4H-silicon carbide, Te atom occupying a C lattice site (TeC), 4H polytype, quasi-cubic (k) C site, charge +2, no free-carrier scattering, 1e20 defects/cm³ | HSE06 (partly with r2SCAN force constants) + T-matrix and Boltzmann transport (remark: the same calculation in r2SCAN missed its lab check on dopants that give free carriers; the defect's scattering is probably a little low; from a small supercell, whose images affect the defect strongly) | mean defect-induced phonon scattering rate at 2 THz: 2.3 ns⁻¹ | mean defect-induced phonon scattering rate at 3 THz: 50 ns⁻¹ | mean defect-induced phonon scattering rate at 4 THz: 600 ns⁻¹ | mean defect-induced phonon scattering rate at 6 THz: 76 ns⁻¹ | mean defect-induced phonon scattering rate at 8 THz: 100 ns⁻¹ | mean defect-induced phonon scattering rate at 12 THz: 140 ns⁻¹